Calculations on the band of the antisymmetric B-H stretch of BH2 bonded to Si (one mode per cell) at the reacting site after the step BH3(g) → BH2* + H* (at an adatom and the nearest rest atom (bare Si and bare Si)) on clean Si(111)-2×2 with adatoms (slab model with a cell area of 1.5 nm²) with r²SCAN+rVV10 (remark: not checked against measurements; this method's intensities are noisy on Si and Ge, and weak ones by twofold or more; the product may have lower forms) yield an infrared intensity (per cell, field normal to the surface) of 0.0 km/mol.
With r²SCAN+rVV10, we obtain for the band of the rock of CH3 bonded to Si (2 modes per cell) at the reacting site after the step N-H* + SiMe2(NMe2)2 → N-SiMe(NMe2)2* + CH4 on β-Si3N4(0001) with 6.0 NH2/nm² and 6.0 NH/nm² (slab model with a cell area of 1.5 nm²) (remark: not checked against measurements; the product may have lower forms) an infrared intensity (per cell, field normal to the surface) of 14 km/mol.